Calculated properties

We ran r²SCAN+rVV10 on trigonal Sn2TaO6 in #163 and found that its theoretical density is 7.58 g/cm³, its formation energy with respect to competing phases is 220 meV atom⁻¹, its cohesive energy is 5.75 eV per atom and its N(EF) is 0.30 per eV per atom. We ran DFT (r2SCAN) on rhombohedral NaScTe2 in #166 and found that its theoretical density is 4.63 g/cm³, its formation energy with respect to competing phases is -90 meV atom⁻¹ and its cohesive energy is 3.83 eV per atom. When hexagonal GaMoO3 in #194 is calculated with r²SCAN+U, the theoretical density is 6.33 g/cm³ and the formation energy with respect to competing phases is -7 meV atom⁻¹. When orthorhombic NaCuTe in #62 is calculated with r²SCAN+rVV10, the theoretical density is 4.91 g/cm³ and the cohesive energy is 3.13 eV per atom.